First-principles data

We ran PBEsol ΔSCF on r²SCAN+rVV10 geometries on an N atom (in C8H18N2W; bonded to C and W, and to Ga of the surface) of the adsorbed product of the step O-H* + O-W(NtBu)2(NMe2)* → (O)2W(NtBu)2* + HNMe2 (earlier: W(NtBu)2(NMe2)2 binds at O-H and loses NMe2 as HNMe2) on amorphous InGaZnO4 with 6.9 OH per nm² (coverage 0.86 per nm²) (remark: not checked against measurements; one small patch, and a learned potential made the glass; the surface is metastable, as it has a lower form; the product may have lower forms) and found that its core-level N 1s binding-energy shift (relative to N bonded to C and W in gaseous W(NtBu)2(NMe2)2) is 0.25 eV. We ran r²SCAN ΔSCF on r²SCAN+rVV10 geometries on an N atom (in Cl3H2NTa; bonded to 2 H and Ta) of the adsorbed product of the step O-TaCl4* + NH3 → O-TaCl3(NH2)* + HCl (earlier: TaCl5 binds at O-H and loses Cl as HCl) on α-cristobalite SiO2(101) with 4.9 single silanols per nm² (coverage 0.61 per nm²) (remark: not checked against measurements; the product may have lower forms) and found that its N 1s BE shift from N with 3 bonded H neighbors in NH3 vapor is -0.97 eV, its N 1s BE shift, initial-state part (reference: N bonded to 3 H in gas-phase NH3) is 1.62 eV and its N 1s BE shift due to final-state effects, referenced to N with 3 bonded H neighbors in NH3 vapor is -2.59 eV. When an N atom (in C2H6N; bonded to 2 C, and to Al of the surface) of reacted HfCp(NMe2)3 (split into C9H17HfN2 (on Al and N) and C2H6N (on Al)) on bare AlN(10-10) (coverage 0.59 per nm²) is calculated with r²SCAN ΔSCF on r²SCAN+rVV10 geometries (remark: not checked against measurements; other products may be lower), the nitrogen 1s core-electron binding-energy shift relative to N bonded to 2 C and Hf in gaseous HfCp(NMe2)3, averaged over 3 such atoms is -0.61 eV, the initial-state part of the N 1s shift relative to N bonded to 2 C and Hf in gaseous HfCp(NMe2)3, a mean over 3 such atoms is 0.11 eV and the final-state contribution to the N 1s core-level shift vs. N bonded to 2 C and Hf in gas-phase HfCp(NMe2)3, averaged over 3 such atoms is -0.72 eV. When an N atom (bonded to H and 2 Si, and to La of the surface) of intact adsorbed SiMe3(NHSiMe3) on bare hexagonal La2O3(0001) surface (adsorption density 0.83 nm⁻²) is calculated with PBEsol ΔSCF on r²SCAN+rVV10 geometries (remark: not checked against measurements; a little less sure, as it converged slowly), the core-level N 1s binding-energy shift relative to N bonded to H and 2 Si in gaseous SiMe3(NHSiMe3) is -0.46 eV. We ran r²SCAN ΔSCF on HSE06 geometries on an N atom (bonded to 3 Si at 1.72 to 1.73 Å; 2.8 Å from the defect's centre; 3.5 Å into the amorphous Si3N4 from the interface at the Ga face (0001) of GaN) at an N vacancy (charge +3; 5.1 Å into the amorphous Si3N4 from the interface at the Ga face (0001) of GaN) in a stack of Si3N4 on the polar faces of GaN (remark: atoms' shifts narrowly missed their lab check; one small model of the interface; includes a wider rearrangement of the stack; a lower structure may be missing) and found that its N 1s core-level shift (CLS) referenced to the same atom in the defect-free cell is 1.11 eV. When an N atom (in C2H6N; bonded to 2 C, and to 3 Ta of the surface) of reacted SiMe2(NMe2)2 (split into C4H12NSi (on Ta) and C2H6N (on Ta)) on bare θ-TaN(0001), ending in Ta (adsorption density 1.12 nm⁻²) is calculated with RPBE ΔSCF on r²SCAN+rVV10 geometries (remark: not checked against measurements; the surface is metastable, as it has a lower form; other products may be lower), the work-function-corrected N 1s BE shift (adsorbate-free surface Φ added) relative to N bonded to 2 C and Si in gas-phase Me2Si(NMe2)2 is 0.78 eV. When an N atom (bonded to 2 H and C, and to Zn of the surface; donating an H bond to F) of intact adsorbed aniline on fluorinated wurtzite ZnO(10-10) slab, 11.9 F per nm² (adsorption density 0.75 nm⁻²) is calculated with r²SCAN ΔSCF on r²SCAN+rVV10 geometries (remark: not checked against measurements; the surface is metastable, as it has a lower form; a bond of the surface opens), the ΔBE(N 1s) vs. N bonded to 2 H and C in C6H5NH2(g) is 1.84 eV, the initial-state part of the N 1s shift (relative to N bonded to 2 H and C in gaseous aniline) is 3.03 eV and the final-state (screening) part of the N 1s shift (relative to N bonded to 2 H and C in gaseous aniline) is -1.19 eV. When an N atom (bonded to 1 Al at 1.87 Å and 3 Ga at 1.92 to 1.95 Å; 3.1 Å from the defect's centre; 3.9 Å into the Al0.25Ga0.75N from the interface at the metal face (0001) of Al0.25Ga0.75N) at a Ga dangling bond (backed by three N) with Si in place of the Ga (charge +1; spin moment 1 μB; 0.8 Å into the Al0.25Ga0.75N from the interface at the metal face (0001) of Al0.25Ga0.75N) in a stack of SiO2/Al0.25Ga0.75N (polar faces) is calculated with HSE06 ΔSCF (remark: atoms' shifts narrowly missed their lab check; one small model of the interface; the mean of any spin-split line), the N 1s core-level shift relative to the mean binding energy inside defect-free Al0.25Ga0.75N is 0.43 eV. When an N atom (bonded to 2 C and Hf) of intact adsorbed HfCp(NMe2)3 on clean m-ZrO2(-111) (adsorption density 0.75 nm⁻²) is calculated with PBEsol ΔSCF on r²SCAN+rVV10 geometries (remark: not checked against measurements), the nitrogen 1s core-electron binding-energy shift relative to N bonded to 2 C and Hf in gaseous HfCp(NMe2)3, averaged over 3 such atoms is -0.36 eV. When an N atom (bonded to H and 2 C, and to Ti of the surface) of intact adsorbed HNMe2 on anatase TiO2(001) hydroxylated to 4.7 terminal OH groups/nm² (adsorption density 0.78 nm⁻²) is calculated with PBEsol ΔSCF on r²SCAN+rVV10 geometries (remark: not checked against measurements; the real surface's full reconstruction is left out; at best metastable, as a reacted form is lower), the N 1s core-level shift relative to N bonded to H and 2 C in gas-phase HNMe2 is 0.52 eV. When Ga on As's site next to N on As's site in zinc-blende GaAs (F-43m) (charge -2, atom: N with 4 Ga at 2.03 to 2.12 Å, part of the defect) is calculated with PBEsol ΔSCF on r²SCAN geometries (remark: such values missed their lab check; one k-point can split like atoms by about 0.3 eV; less sure, as charge may have moved towards the hole), the N 1s XPS chemical shift vs. N on the As site (q = 0) is -0.56 eV. When an N atom (bonded to 2 C and Zr) of intact adsorbed Zr(NEtMe)4 on clean Ru(0001) (adsorption density 0.63 nm⁻²) is calculated with r²SCAN ΔSCF on r²SCAN+rVV10 geometries (remark: not checked against measurements; the hole is probably overscreened in this small cell; a charge-transfer final state, so the main line may lie higher), the core-level N 1s binding-energy shift (relative to N bonded to 2 C and Zr in gaseous Zr(NEtMe)4, after adding the adsorbate-free surface's work function) is 0.17 eV and the final-state (screening) part of the N 1s shift (relative to N bonded to 2 C and Zr in gaseous Zr(NEtMe)4, after adding the adsorbate-free surface's work function) is -1.58 eV.